DFT results

With r²SCAN with spin-orbit coupling, we obtain for InGa2AlSb4 (Pmn21) a r2SCAN spin splitting at the valence band maximum of 0.000 meV, a r2SCAN-calculated Rashba SOC parameter α of the VB edge of 0.27 eV Å, a r2SCAN share of the spin texture along one axis near the VBM of 88 %, a r²SCAN-calculated overall uniaxial share of spin polarisation at the valence band edge of 85 % and a conduction-band-edge spin splitting calculated with r²SCAN of 7 meV.

With optB86b-vdW, we obtain for thallium fluoride-I a magnetic moment of 0.0 Bohr magnetons per atom.